DFT results

α-cristobalite SiO2(101) with 4.9 single silanols per nm², band of the rock of CH3 bonded to Si (mixed with the antisymmetric Si-C stretch of CH3 bonded to Si; motion of the slab's own bonds; the 3rd highest in wavenumber of 3 such; 2 modes per cell) at the reacting site before the step O-SiMe3* + SiH2(NEt2)2 → O-SiH2(NEt2)* + SiMe3(NEt2) (earlier: SiMe3(NMe2) binds at O-H and loses NMe2 as HNMe2), 1.6 nm² cell by GGA-PBEsol (remark: not checked against measurements; less sure, as it couples to atoms that were held; rough, from few k-points) -> infrared band strength per cell, summed over the two in-plane axes 6.3 km/mol
amorphous In2O3, reaction In-O + HBr → In-Br + H-O of one molecule with one In-O bond, at one 2.24 Å bond picked for a low transition state, with the attacked In bonded to 5 O, and the leaving O to 4 In at angles of 97°, 101° and 135° to the bond, before the molecule comes by r2SCAN+rVV10 (remark: a learned potential made the glass) -> net Bader charge of the indium atom under attack 1.89 e, Bader charge q(O) of the leaving atom -1.28 e
amorphous Ga2O3, O atom (bonded to 3 Ga at 1.82 to 1.92 Å), pristine, quenched model 7 by r²SCAN (remark: such values missed their lab check; a learned potential made the glass) -> ¹⁷O quadrupolar coupling constant C_Q 5.40 MHz, electric field gradient asymmetry parameter 0.69
cubic diamond (carbon), pair made of substitutional boron and substitutional tin, charge 0, spin 1/2, about C3v symmetry, nucleus: Sn with 6 C at 1.89 to 2.56 Å and 1 B at 1.94 Å, part of the defect, 1.94 Å from the atom with the most spin by HSE (remark: the isotropic part lacks core polarization) -> principal ¹¹⁹Sn hyperfine coupling constant of smallest magnitude -1028 MHz, ¹¹⁹Sn HFC tensor principal value (second largest in magnitude) -1028 MHz, tin-119 hyperfine tensor eigenvalue with the largest absolute value -2339 MHz
fluorine-modified reconstructed m-HfO2(001), with O replaced by 2 F (0.9 per 100 Å²), recoil ejection of F from the surface, outermost F atom with 2 F-Hf bonds to the surface, recoil along the outward surface normal, 1.06 nm² cell, 0 K by HSE06 on r2SCAN geometries (remark: not checked against measurements) -> energy required to fully detach neutral F without re-optimisation of any atomic positions 7.16 eV
HBr adsorbed on fluorinated bixbyite Y2O3(111), with 9.3 F per nm², coverage 0.52 per nm², reacted: split into Br (on Y) and H (on O), 1 Br-H bond opened by HSE06-D3//r2SCAN+rVV10 (remark: not checked against measurements; one of several forms of this termination; other products may be lower) -> reactive chemisorption energy, gas-phase reference (negative = exothermic) -1.86 eV
a-GeSe2, reaction Ge-Se + H2O → Ge-OH + H-Se of one molecule with one Ge-Se bond, at the saddle point for breaking a typical 2.4 Å bond between the Ge under attack (4 Se neighbors) and the leaving Se (2 Ge neighbors, bond angle 101°) by r2SCAN+rVV10 (remark: a learned potential made the glass; the highest of 2 saddles) -> net Bader charge of the germanium atom under attack 1.15 e, Bader charge q(Se) of the leaving atom -0.67 e, q_Bader(O of the molecule) -1.28 e, Bader effective charge of the H atom that undergoes transfer 0.63 e
β-Si3N4(0001) (NH2: 6.0 nm⁻², NH: 6.0 nm⁻²), band of the bend of NH bonded to two Si (the highest in wavenumber of 3 such; one mode per cell) at the reacting site after the step N-H* + HfI4 → N-HfI3* + HI, supercell cross-section 1.5 nm² by rev-vdW-DF2 (remark: not checked against measurements; the product may have lower forms) -> IR intensity per cell with the field normal to the surface 0.0 km/mol
bare RuO2(110), etch step *OH + *OH → *O + H2O(g) (H2O forming from OH and a neighbouring OH; once the site has reacted with 2 HCl), 1.18 nm² cell by RPBE//r2SCAN+rVV10 (remark: not checked against measurements; a better way to the gas may need less; its electronic state is in doubt; r2SCAN+rVV10's magnetism here may be an artefact; the initial surface may have a lower form) -> E_a,overall (largest rise from any state to a later one, incl. desorption) 1.98 eV
crystalline InAlP2 (P-4m2) with 3.4×10²⁰ cm⁻³ of C impurities at 3.12% In-site occupancy, long-range-ordered alloy, q = 0 dopant with periodic images, r2SCAN lattice of the undoped host, site point group m, no SOC by r²SCAN (remark: not checked against measurements; another form is close in energy, and other methods may prefer it) -> computed average minority-spin C p-level energy in the gap above the valence-band edge 1.42 eV, computed E_min − E_VBM of the minority-spin C p in-gap band 1.31 eV, computed upper band edge of the in-gap C p level (minority spin) above the VB edge 1.46 eV, occupation of the C p level in the gap, minority spin 0.0 %, minority-spin C p gap-level weight on C 33 %
reaction of adsorbed Al(CH3CH(CH2)CH3)2 with adsorbed RuCl2(CO)3 to give adsorbed Al(CH3CH(CH2)CH3)2Cl and RuCl(CO)3 on the Al/Ru-terminated (110) surface of RuAl by harmonic transition-state theory on RPBE//rev-vdW-DF2 (remark: the saddle has no imaginary mode on a rigid slab) -> base-10 logarithm of the per-site forward rate constant in s⁻¹ at 200 °C and unit coverages 8.3, base-10 logarithm of the per-site forward rate constant in s⁻¹ at 300 °C and unit coverages 9.0, base-10 logarithm of the per-site forward rate constant in s⁻¹ at 400 °C and unit coverages 9.5, 300 °C reverse rate constant per site at unit coverages, log10(k/s⁻¹) 5.4
second transition state in the aqueous cleavage of the Si-Si bond of Si(OH)3-Si(SiH3)(GeH3)2 (a cluster model of SiGe) by water, 3 further explicit waters, in pure water, associative path; at this point: Si-Si breaks and H transfer by B3LYP-D4/C-PCM -> interatomic distance r(Si-Si) for the bond to the departing group 2.870 Å, abs(ν_imag) 50 1/cm
monoclinic ZrO2 (space group P21/c), C on O's site next to Ga on Zr's site, charge +3, at a 3-fold site of O, C1 symmetry, local vibrational mode: the highest of 3, an asymmetric O-C-O stretch by PBEsol at r2SCAN's lattice (remark: its lab check passed, but had no case like this) -> harmonic wavenumber 1443 1/cm
the reaction MoO(CH2CHCH2)* → MoO* + CH2CHCH2* on Mo(111) by r2SCAN+rVV10//rev-vdW-DF2 (remark: this method puts whole depositions too far uphill) -> reaction energy with each species adsorbed separately 0.32 eV
elementary step CH2CCHCCH* → CH2CCHCC* + H* on the Al/Cu-terminated η2-CuAl(001) surface, with cell axes ordered b < c < a by r2SCAN+rVV10//rev-vdW-DF2 (remark: the same calculation in rev-vdW-DF2 missed its lab check) -> transition-state energy relative to the adsorbed reactant 0.94 eV, E_a,app (from the gas-phase reactant) -2.13 eV
amorphous In-Ga-Zn-O (In:Ga:Zn = 5:1:6), O atom (bonded to 1 Ga and 2 Zn at 1.84 to 2.03 Å), pristine, quenched model 7 by HSE06 on r2SCAN geometries (remark: such values missed their lab check; a learned potential made the glass) -> ¹⁷O quadrupolar coupling constant C_Q 2.55 MHz
aqueous [Ba(H2SiO4)(H2O)8], distorted capped square antiprismatic, singlet, ligand bound by 1 O, protonated at O ×2; ligand, in any protonation state: silicate by B3LYP-D4/C-PCM with no outer waters -> oxygen–hydrogen bond length for the most positive hydrogen 0.969 Å, ZPVE 586.6 kJ/mol, CN(Ba) 9
Cl-covered Si(100)-p(2×1) with all dimers doubly occupied (one Cl per dimer Si), C atom (in CH3; bonded to 3 H, and to Si of the surface) of reacted AlHMe2 (split into CH4AlCl (with Cl from the slab, on Cl) and CH3 (on Si)), areal coverage of 0.85 per square nanometer by HSE06 ΔSCF on r2SCAN+rVV10 geometries (remark: not checked against measurements; other products may be lower) -> core-level C 1s binding-energy shift (relative to C bonded to 3 H and Al in gaseous AlHMe2) -0.60 eV
amorphous In-Ga oxide (In:Ga = 1:5), In atom (bonded to 6 O; 3.72 Å from the defect) at an O vacancy (charge +2; the missing O was bonded to 3 Ga; nearest metals Ga at 1.6 Å, Ga at 2.0 Å, Ga at 2.1 Å, In at 2.9 Å and Ga at 3.6 Å) by r²SCAN (remark: not checked against measurements; a learned potential made the glass; without the cell's charged background, about 0.2 eV higher per unit of positive charge; with the core hole its sign may differ) -> In 1s binding energy shift in the initial-state approximation, relative to the In mean in the pristine film 0.47 eV, initial-state In 1s core-level binding energy shift relative to the same atom in the defect-free structure 0.40 eV
zircon-type hafnium orthosilicate, pair made of a substitutional fluorine impurity at the oxygen site and a substitutional titanium impurity at the hafnium site, charge 0, spin 1/2, about Cs symmetry, nucleus: O with 1 Si at 1.63 Å, 1 Ti at 2.20 Å and 1 Hf at 2.21 Å, 2.2 Å from the atom with the most spin by r2SCAN on HSE06 geometries (remark: in a test radical the isotropic part was over 25% off the all-electron value) -> isotropic part of the ¹⁷O hyperfine tensor 1.92 MHz, ¹⁷O anisotropic hfi parameter (A∥ − a)/2 -0.79 MHz
amorphous In-Ga-Zn-O (In:Ga:Zn = 1:3:6), Zn atom (bonded to 4 O; 3.70 Å from the defect) at interstitial H (charge +1; as a hydroxyl; nearest metals Ga at 2.5 Å, Zn at 2.6 Å, In at 3.0 Å, Zn at 3.0 Å and Zn at 3.1 Å) by LAK on r2SCAN geometries (remark: such values missed their lab check; a learned potential made the glass) -> ⁶⁷Zn C_Q 16.9 MHz
Sn single atom on pristine 1T-phase PtSe2 monolayer, free-standing by rev-vdW-DF2 on r2SCAN+rVV10 geometries (remark: the same calculation in r2SCAN+rVV10 missed its lab check; may not be converged; at its deepest site the atom has taken the place of one Pt, which it pushed off) -> E_b at the lowest-energy site, relative to the free atom (positive = bound) 2.15 eV
tetragonal perovskite barium titanium oxide, palladium interstitial, at the chemical-potential limit giving the lowest formation energy, Δμ(Pd) = 0 eV (elemental reference) by r2SCAN with HSE06 band edges (remark: the perfect host is probably unstable at 0 K; not converged with the cell's size; a lower state may be missing; not checked against measurements) -> defect formation energy at the valence band maximum (q = +4) -1.15 eV
a shorted capacitor of tetragonal (P4mm) PbZr0.5Ti0.5O3 (001) between Ru(0001) electrodes, 11 cation planes thick, ending in PbO, ordered alloy, hcp Ru strained to fit the film, single domain by TASK on r2SCAN+rVV10 geometries (remark: the same calculation in r2SCAN+rVV10 missed its lab check; an interface reacted; includes any change in the interface's bonding) -> n-type SBH difference between polarization states (away from minus toward the electrode) -0.71 eV
H-covered InN(000-1), reaction InCH3(g) + H* → InH(CH3)* (insertion in a surface bond) at a surface N atom, H on three top atoms in four, 1.30 nm² cell by RPBE//r2SCAN+rVV10 (remark: not checked against measurements) -> adsorption energy prior to reaction, negative for binding -0.56 eV, E_rxn (product vs. separated reactants) 0.12 eV
amorphous In-Zn-O with In:Zn = 2:1, O atom (bonded to 3 In and 1 Zn; 3.46 Å from the defect) at an O vacancy (charge +2; the missing O was bonded to 1 In and 3 Zn; nearest metals Zn at 1.8 Å, Zn at 2.0 Å, In at 2.7 Å, Zn at 2.7 Å and In at 3.3 Å) by r²SCAN (remark: not checked against measurements; a learned potential made the glass; without the cell's charged background, about 0.2 eV higher per unit of positive charge; with the core hole its sign may differ) -> O 1s binding energy shift in the initial-state approximation, relative to the O mean in the pristine film 0.14 eV, initial-state O 1s core-level binding energy shift relative to the same atom in the defect-free structure 0.20 eV
H2 adsorbed on Ru(0001) precovered with 9.8 NH per nm², 1.02 nm² cell by optB88-vdW//rev-vdW-DF2 (remark: the same calculation in rev-vdW-DF2 missed its lab check on clean surfaces; it may split as it lands; it binds differently on the clean surface) -> ΔE_ads relative to the clean surface (positive = weaker adsorption) 0.32 eV
NH2(ads) → NH(ads) + H(ads) on Si-terminated Mo5Si3(110) by rev-vdW-DF2 (remark: not checked against measurements) -> reaction energy with each species adsorbed separately -0.20 eV
Ta atom dissolved interstitially in amorphous Al2O3, charge: 0, configurational average over supercells by r²SCAN (remark: not checked against measurements; a learned potential made the glass; a lower path may be missing) -> barrier for 10 Å migration out of its deepest site 4.76 eV
V_O in a-In-Sn-Zn-O (In:Sn:Zn = 4:1:1), mean over 3 sampled sites with 2 In + 1 Sn around O, Fermi level at the conduction band bottom, relative to ½O2 by HSE (remark: a learned potential made the glass; not checked against measurements) -> formation energy at charge +2 1.31 eV
the reaction Rh(CH2CHCH2)(CO)2* → Rh(CO)2* + CH2CHCH2* on Al/Rh-terminated RhAl(110) precovered with 4.0 C2H5 per nm², 1.01 nm² cell by optB88-vdW//rev-vdW-DF2 (remark: the same calculation in rev-vdW-DF2 missed its lab check on clean surfaces' barriers; the layer rearranges into a higher form than its reference, and a lower one may exist; DFT didn't follow the whole path) -> transition-state energy relative to the adsorbed reactant 1.31 eV
SiGe (F-43m) at a substitutional Mg doping level of 3.7×10²⁰ cm⁻³ (Si-site dopant fraction x = 1.56%), atomically ordered alloy, neutral dopants on a regular lattice, r2SCAN cell of the dopant-free crystal, SOC off by r²SCAN (remark: not checked against measurements; its carriers are neither clearly free nor bound) -> total moment μ_tot per dopant 0.21 Bohr magnetons, magnetic moment of the magnesium atom 0.01 Bohr magnetons, mag. moment on the atoms bonded to Mg 0.05 Bohr magnetons